Calculated properties

Compound; Space group; Theory; ΘD (elastic) [K]
K5AgO2Te; P4/mmm; DFT-PBEsol; 212.2